## the gas-phase abstraction Hf(CH3O)4 + NH2 → Hf(CH3O)3(HCHO) + NH3
ωB97M-V//ωB97X-D3(BJ) results
remark: this method missed its lab check on transition metals' reaction enthalpies
reaction enthalpy at 298 K: -54.9 kJ/mol
Gibbs energy of reaction at 100 °C and 1 bar: -68.2 kJ/mol
Gibbs energy of reaction at 200 °C and 1 bar: -72.1 kJ/mol
Gibbs energy of reaction at 300 °C and 1 bar: -76.1 kJ/mol
Gibbs energy of reaction at 400 °C and 1 bar: -80.2 kJ/mol